We ran HSE06 on a neutral Zr vacancy (site 1 of 2) in Zr2InS4 (P2/m) (28-atom cell, from the pure elements) (remark: doubtful: it includes the strain energy of another functional's geometry) and found that its formation energy is 3.38 eV.
We ran vdW-DF3-opt1 on trigonal Pd$_{4}$Se$_{3}$S$_{5}$ (P3m1) (remark: doubtful: it includes the strain energy of another functional's geometry) and found that its formation energy is -0.33 eV per atom.
We ran PBEsol on ScRhCu2 (I4/mmm) and found that its bulk modulus is 153 GPa.
We ran LDA on A15 W3Si (Pm-3n) and found that its density of states within about 0.4 eV of the Fermi level is 0.425 states/eV per atom.
We ran r2SCAN+D3(BJ)-ATM on rhombohedral BiInO$_{2}$(10$\bar{1}$0) surface (R$\bar{3}$m) (8.7-Å-thick slab) and found that its work function is 3.73 eV.
When rhombohedral Pd$_{6}$Y$_{2}$B(10$\bar{1}$1) surface (R$\bar{3}$m) (9.7-Å-thick slab) is calculated with mBEEF (remark: doubtful: it includes the strain energy of another functional's geometry), the surface energy is 1.13 J/m².
When a Pb-on-In substitution (Pb$_\text{In}$) (site 4 of 4) in trigonal InAgAu (P3m1) (substitution level 1/16) is calculated with HSE06, the density of states within about 0.4 eV of the Fermi level is 0.245 states/eV per atom.
When a Fe-on-W substitution (Fe$_\text{W}$) in hexagonal WC (P$\bar{6}$m2) (substitution level 1/18) is calculated with PET-OMat-S (machine-learned potential), the substitution energy is 1.85 eV.
We ran r2SCAN+rVV10 on a Bi-on-Si substitution (Bi$_\text{Si}$) in Mn5Si3-type Ti$_{5}$Si$_{3}$ (substitution level 1/18) and found that its density of states within about 0.4 eV of the Fermi level is 0.658 states/eV per atom.
We ran PET-OMat-S (machine-learned potential) on monoclinic BiCe2Li6As3 (Cm) and found that its formation energy is -0.86 eV per atom.
When monoclinic Zn$_{3}$MgSrO$_{5}$ (Cm) is calculated with SCAN+rVV10, the calculated band gap is 2.02 eV.
When a P-on-Te substitution (P$_\text{Te}$) (site 1 of 3) in monoclinic Pd$_{3}$VTe$_{8}$ (C2/m) (substitution level 1/24) is calculated with r2SCAN (remark: not the ground state), the density of states within about 0.4 eV of the Fermi level is 0.520 states/eV per atom, the spin polarisation near the Fermi level is 19.90 %, the net spin moment of the cell is 5.758 μB and the largest spin moment on one atom is 2.062 μB.
We ran rVV10 on a two-dimensional (2D) nanosheet of monoclinic Ge$_{4}$SSe$_{3}$ (P2$_{1}$/m) (1-layer) and found that its mean distance to the nearest neighbour is 2.541 Å, its height between the outermost atoms is 2.645 Å, its lattice constant a is 3.948 Å and its lattice constant b is 8.712 Å.
We ran PBEsol on orthorhombic CuRbO$_{2}$(100) surface (Cmcm) (4.9-Å-thick slab) and found that its calculated band gap is 0.94 eV.
We ran r2SCAN on tetragonal YSi$_{2}$(110) surface (5.5-Å-thick slab) and found that its density of states within about 0.2 eV of the Fermi level is 0.397 states/eV per atom.
We ran PBEsol on S substituting for F (6-fold site) in Rb3NiF7 (P4/mbm) (1 in 28) and found that its net spin moment of the cell is 1 μB.
We ran r2SCAN+D3(BJ) on a Se-on-Te substitution (Se$_\text{Te}$) in trigonal Ca$_{2}$TeCl$_{2}$ (P$\bar{3}$m1) (substitution level 1/6) (remark: doubtful: it relaxed to a cell whose proportions differ from the given one's by over 8%) and found that its substitution energy is -0.64 eV.
When monoclinic Al$_{3}$Ga$_{2}$Sb$_{2}$P$_{3}$ (Cm) is calculated with HSE06, the density is 3.936 g/cm³, the mean distance to the nearest neighbour is 2.422 Å, the lattice constant a is 13.45 Å, the lattice constant b is 4.054 Å, the lattice constant c is 9.909 Å and the β of the conventional cell is 119.6 °.
We ran PBEsol on a (100) slab of TiHfC$_{2}$ (~10 Å thick ({110} of the parent cubic lattice), outermost Ti replaced by Nb) and found that its work function is 3.85 eV.
When a K-on-Ca substitution (K$_\text{Ca}$) in davemaoite (CaSiO$_{3}$) (Pm$\bar{3}$m) (substitution level 1/7) is calculated with PBEsol, the calculated widest gap near the Fermi level is 3.791 eV and the calculated gap between filled and empty levels is 0.000 eV.
We ran BEEF-vdW on orthorhombic PbCaGeO$_{4}$ (Fdd2) and found that its hole mass (harmonic mean over directions) is 1.608 m_e.
We ran r2SCAN+D3(BJ) on YPt2Al3 (P-3m1) (remark: doubtful) and found that its density of states within about 0.4 eV of the Fermi level is 0.354 states/eV per atom.
We ran PET-OMAD-S (machine-learned potential) on hexagonal SnTi$_{2}$N (P6$_{3}$/mmc) and found that its bulk modulus is 140 GPa.
When a neutral missing P atom (V$_\text{P}$) (site 2 of 3) in monoclinic In$_{5}$P$_{3}$AsSb (Cm) (30-atom cell, chemical potentials of the pure elements) is calculated with SCAN+rVV10 (remark: doubtful: it includes the strain energy of another functional's geometry), the formation energy is 2.50 eV.